1. TiAlNb<sub>2</sub>C<sub>4</sub> (P-1): HSE06 mean density of states in a window of roughly ±0.4 eV centred on E<sub>F</sub> 0.164 states/eV per atom
2. VSnS<sub>4</sub> (P2<sub>1</sub>/c), neutral vanadium vacancy defect, 24 atoms per supercell: r2SCAN mean density of states in a window of roughly ±0.4 eV centred on E<sub>F</sub> 0.350 states/eV per atom, spin polarization near the Fermi level 21.24 %, M<sub>tot</sub> per cell 3.201 μB, maximum local spin moment 1.961 μB
3. MgZr<sub>4</sub>InC<sub>2</sub> (P-6m2): HSE06 mean density of states in a window of roughly ±0.4 eV centred on E<sub>F</sub> 0.418 states/eV per atom
4. Ba2MgZn3Al4 (P-4m2), neutral Zn vacancy (4-fold site), 30-atom cell: r2SCAN mean density of states in a window of roughly ±0.4 eV centred on E<sub>F</sub> 0.485 states/eV per atom
5. La2Zn5Al3 (C222): MS1 mean density of states in a window of roughly ±0.4 eV centred on E<sub>F</sub> 0.411 states/eV per atom
6. Sc3Co2In4 (P-6), neutral Sc-on-In antisite (10-fold site), 27-atom cell: HISS mean density of states in a window of roughly ±0.4 eV centred on E<sub>F</sub> 0.300 states/eV per atom, spin polarization near the Fermi level -6.24 %, M<sub>tot</sub> per cell 4.509 μB, maximum local spin moment 1.745 μB
7. Pt<sub>18</sub>Ge<sub>11</sub>As (Amm2): BEEF-vdW mean density of states in a window of roughly ±0.4 eV centred on E<sub>F</sub> 0.391 states/eV per atom
8. HfWTi<sub>2</sub>O<sub>8</sub> (Cmmm): PBEsol mean density of states in a window of roughly ±0.4 eV centred on E<sub>F</sub> 0.528 states/eV per atom
9. Ti<sub>3</sub>Cr<sub>2</sub>C<sub>2</sub>N<sub>3</sub> (R-3m), neutral C vacancy defect, 40 atoms per supercell: PBEsol mean density of states in a window of roughly ±0.4 eV centred on E<sub>F</sub> 0.585 states/eV per atom, spin polarization near the Fermi level 27.64 %, M<sub>tot</sub> per cell 10.68 μB, maximum local spin moment 1.629 μB
10. CrMoCN (P-3m1): LAK mean density of states in a window of roughly ±0.4 eV centred on E<sub>F</sub> 0.384 states/eV per atom
11. LaPtSn (P31m), neutral La vacancy defect, 27 atoms per supercell: HISS mean density of states in a window of roughly ±0.4 eV centred on E<sub>F</sub> 0.288 states/eV per atom
12. Sc<sub>4</sub>Ir<sub>3</sub>Ni (I4/mmm): HSE12 mean density of states in a window of roughly ±0.4 eV centred on E<sub>F</sub> 0.279 states/eV per atom
13. Ti<sub>3</sub>HfCN<sub>3</sub> (Pm-3m), Zr incorporated on the Hf sublattice, 1 out of 4: r2SCAN mean density of states in a window of roughly ±0.4 eV centred on E<sub>F</sub> 0.374 states/eV per atom
14. YTiIr2Al (I-4m2): PBEsol mean density of states in a window of roughly ±0.4 eV centred on E<sub>F</sub> 0.730 states/eV per atom
15. Au2Cu8Si (C2/m): HSE06 mean density of states in a window of roughly ±0.4 eV centred on E<sub>F</sub> 0.237 states/eV per atom
16. Sr<sub>2</sub>Zn<sub>2</sub>In<sub>3</sub>Ga<sub>3</sub> (C2): HSE06 mean density of states in a window of roughly ±0.4 eV centred on E<sub>F</sub> 0.259 states/eV per atom, highest Γ-point phonon frequency of the simulation cell 219.1 1/cm, ΔH<sub>mix</sub> relative to SrZnIn<sub>3</sub> (I4mm) and SrZnGa<sub>3</sub> (I4mm) 26.01 meV atom⁻¹